Simulation summary

DFT-r2SCAN predicts that BaPbGe2 [C2/m] (remark: doubtful: the cell and its end members may not have kept one structure) has an energy of mixing from BaPb3 and BaGe3 in the R-3m structure of 55.19 meV/atom.